Simulation summary

* CdZn<sub>2</sub>S<sub>2</sub>Se (space group Cm), In-for-Cd substitution (next to 4 S), 1/6 substitution: r2SCAN lattice constant a 6.899 Å, lattice constant b 3.983 Å, lattice constant c 19.98 Å, mean distance from the doped site to its 4 nearest neighbours 2.575 Å, change in volume per atom 1.027 %
* Ag<sub>5</sub>Al (space group Cmmm), neutral vacant Ag site (site 1 of 3), in the silver-rich limit, using a cell of 36 atoms: PBEsol defect formation energy 0.83 eV
* rhombohedral LaGaO3 (space group R-3c), Sb substituting for Ga, 1 in 6: vdW-DF3-opt2 (remark: doubtful: it includes the strain energy of another functional's geometry) substitution energy 3.78 eV
* Ta3Mo3S5NSe6, sheet, close pair: r2SCAN lattice constant a 11.47 Å, lattice constant b 19.90 Å, height between the outermost atoms 3.512 Å, shortest distance between the two N atoms 3.254 Å
* Sr<sub>2</sub>MgGa<sub>2</sub>As<sub>4</sub> (space group C2/m): SevenNet-0 (machine-learned potential) volume 24.6 Å³ per atom
* Au<sub>3</sub>Ag<sub>2</sub>In<sub>2</sub> (space group C2/m), (100)-oriented surface, 9.2 Å thick layer: SOGGA (remark: doubtful: it includes the strain energy of another functional's geometry) surface energy 1.13 J/m²
* Cr<sub>4</sub>Ga (space group I4/m): HISS (remark: doubtful: the average over energy may be far from the value at the Fermi level itself, and can even change the other way) density of states within about 0.4 eV of the Fermi level 0.375 states/eV per atom
* La2PbI2 (space group R-3m), sheet, 1 layer: HSEsol calculated band gap 0.57 eV